DD-PBE0 on HSE06 geometries run on 4H-SiC (space group P63mc), B on Si's site next to C on Si's site, 4H polytype, charge 0, spin 1/2, on the quasi-cubic site of Si and the quasi-cubic site of Si, about C1 symmetry, nucleus: Si with 4 C at 1.88 to 1.92 Å, 4.31 Å from the atom with the most spin (remark: the isotropic part lacks core polarization) finished: isotropic part of the ²⁹Si hyperfine tensor = -16.4 MHz, anisotropic HF interaction constant b for ²⁹Si (defined by A∥ = a + 2b) = -2.60 MHz